Simulation summary

1. Al4 Ga3 La1 O12 (Cm): DSH calculated band-gap energy 6.1 eV
2. RbO3 (P21/c), (001) surface, 11.2 Å film: HSE calculated band-gap energy 1.3 eV
3. S2 Se1 Te3 Zn6 (P1): GGA-PBEsol calculated band-gap energy 1.2 eV
4. Cd1 Cu2 Ge1 S1 Te3 (Cm), (010)-oriented surface, 4.2 Å film: HSE calculated band-gap energy 1.9 eV
5. alpha-MgCl2 (R-3m), 2D sheet, 2 layers: evGW0@PBEsol (remark: doubtful) calculated band-gap energy 9.2 eV; vs experimental value: bulk MgCl2 (R-3m): band gap 9.2 eV
6. Bi1 La2 Rh2, (100) surface slab, about 8 Å thick (on the ordered crystal's own axes): HSE calculated band-gap energy 0.0 eV
7. Ca1 Ni1 O3 (R-3c), (11-20)-oriented surface, 8.0 Å film: HSE (remark: doubtful) calculated band-gap energy 0.9 eV
8. Br3 In1 Sn1 (R-3): r²SCAN calculated band-gap energy 2.1 eV
9. La2 Pd6 Sn1 (P-3m1), (10-10)-oriented surface, 9.9 Å film: HSE calculated band-gap energy 0.0 eV
10. Cu3 Ni2 Y2 (C2/m), (100)-oriented surface, 13.2 Å film: HSE calculated band-gap energy 0.0 eV
11. Ag2In, (001) film, about 12 Å thick ({0001} on the underlying hexagonal axes), with Au for the outermost In: HSE calculated band-gap energy 0.0 eV
12. Cu1 Nb2, (001) surface slab, about 9 Å thick, with Cr for the outermost Nb: HSE calculated band-gap energy 0.0 eV
13. ordered ZnSe0.5S0.5 (R3m): HSE calculated band-gap energy 2.6 eV
14. F1 Se1 Tl3 (P21/m), (010)-oriented surface, 6.3 Å film: HSE calculated band-gap energy 1.7 eV
15. Hf2ZrS4Se2 (C2), sheet, 1 layer: HSE06+D3 calculated band-gap energy 1.7 eV
16. Cu2 Ru3 Ta1 Ti4 (R3m), (11-20)-oriented surface, 8.7 Å film: HSE calculated band-gap energy 0.0 eV